Simulation summary

With GGA-PBEsol, we obtain for ordered Hf2Ge0.5Si0.5 (space group P4/mcc, No. 124) a bulk elastic modulus of 145 GPa.
Calculations on Ca2Pd3Ga (space group R-3m, No. 166) with GGA-PBEsol yield a bulk elastic modulus of 99 GPa.
Calculations on Li2Ba2PSb (space group P-6m2, No. 187) with GGA-PBEsol yield a bulk elastic modulus of 37 GPa.
Calculations on ScV4Ru5 (space group P4/mmm, No. 123) with GGA-PBEsol yield a bulk elastic modulus of 240 GPa.
With GGA-PBEsol, we obtain for GaAl2N2P (space group P3m1, No. 156) a bulk elastic modulus of 128 GPa.
Calculations on HfTiMoNi (space group P4mm, No. 99) with GGA-PBEsol yield a bulk elastic modulus of 169 GPa.
With PET-MAD-S 1.6 (machine-learned potential), we obtain for InGa5P6 (space group Pmm2, No. 25) a bulk elastic modulus of 76 GPa.
With rVV10, we obtain for Hf2Ti2VSe10 (space group C2/m, No. 12) a bulk elastic modulus of 37 GPa.
With SevenNet-l3i5 (machine-learned potential), we obtain for Rh2Ni3 (space group R-3m, No. 166) a bulk elastic modulus of 219 GPa.
With r²SCAN, we obtain for Ag6AsPSe8 (space group Pm) a bulk elastic modulus of 40 GPa.
With GGA-PBEsol, we obtain for RbKNaSb (space group P-3m1) a bulk elastic modulus of 14 GPa.
With N12, we obtain for Ca2AgInSe4 (space group I-42m, No. 121) a bulk elastic modulus of 39 GPa.